At the DD-r2SCAN level, P_O in monoclinic hafnium(IV) oxide [P21/c, No. 14] (oxygen site having 3 hafnium neighbours, mean distance 2.08 Å, excess of spin-up over spin-down worth 0 μB at charge +1 and 1 μB at charge 0) (remark: it has rearranged away from the named sites; a lower electronic state was found; one charge is never the lowest (negative U); the host also self-traps holes; such values missed their lab check) shows a classical (Franck-Condon) emission energy for radiative hole capture at charge 0 of 1.80 eV and an optical ionization energy (vertical) for hole detrapping from charge +1 of 5.99 eV.